Computed values

| Formula | Symmetry | Case | Theory | Lowest optical phonon at the zone centre (negative if imaginary) [cm⁻¹] |
|---|---|---|---|---|
| H4SnP2F2 | C2/m | -3% biaxial strain in the (001) plane, other dimensions held | rVV10 | 37.71 |